| Compound | Case | Theory | Remark | Result |
|---|---|---|---|---|
| clean Al(111) | Co atom (in C12H10Co2O6; bonded to 5 C and Co, and to Al of the surface; one of 2 alike) of reacted dicobalt hexacarbonyl tert-butylacetylene (rearranged), surface coverage 0.91 nm⁻² | PBEsol ΔSCF on r2SCAN+rVV10 geometries | its lab check passed, but had no case like this; its calibration, in a metal, may not carry over; other products may be lower; less sure for a transition metal in a compound | core-level Co 2p3/2 binding energy (from the Fermi level, calibrated to one measured line) 780.11 eV |
| monoclinic HfO2(-111) hydroxylated to 2.3 bridged and 2.3 terminal OH groups/nm² | Co atom (bonded to N and 3 C) of intact adsorbed Co(CO)3(NO), surface coverage 0.76 nm⁻² | PBEsol ΔSCF on r2SCAN+rVV10 geometries | its lab check passed, but had no case like this; its calibration, in a metal, may not carry over; a bond of the surface opens; less sure for a transition metal in a compound | core-level Co 2p3/2 binding energy (from the vacuum level of the adsorbate-free surface, calibrated to one measured line) 785.87 eV |
| bare Co(0001) | surface Co atom (bonded to 9 Co, and to C and N of the adsorbate; 0.1 Å below the adsorbate-free surface's top heavy atom) beside intact adsorbed benzotriazole, coverage 1.19 per nm² | RPBE ΔSCF on r2SCAN+rVV10 geometries | its lab check passed, but had no case like this; its calibration, in a metal, may not carry over; about the mean of a spin-split line | core-level Co 2p3/2 binding energy (from the Fermi level, calibrated to one measured line) 778.06 eV |
| bare Ge(100) in the p(2×2) buckled-dimer reconstruction | Co atom (bonded to 5 C and Co) of intact adsorbed dicobalt hexacarbonyl tert-butylacetylene, surface coverage 0.78 nm⁻² | PBEsol ΔSCF on r2SCAN+rVV10 geometries | its lab check passed, but had no case like this; partly dissociated, with a bond stretched by over 18%; its calibration, in a metal, may not carry over; less sure for a transition metal in a compound | core-level Co 2p3/2 binding energy (from the vacuum level of the adsorbate-free surface, calibrated to one measured line) 785.41 eV |